Calculated properties

Calculations on TiSc2SrO6 (R32, no. 155) with DFT (PBEsol) yield a crystallographic density Dx of 4.306 g cm⁻³, a mean distance to the closest neighbouring atom of 1.957 Å, an a-axis length of 5.529 Å, a cell length c of 14.04 Å and a mean distance d_avg of the 3 nearest atoms from the Ti site of 1.828 Å.
Calculations on Ga2InN3 (Cm, no. 8) (Cm-ordered, unlike-pair fraction 44%) with DFT (PBEsol) yield a crystallographic density Dx of 6.455 g cm⁻³, a mean distance to the closest neighbouring atom of 1.974 Å, an a-axis length of 17.15 Å, a b-axis length of 3.290 Å, a cell length c of 5.732 Å and a lattice angle β of the conventional cell of 109.5 °.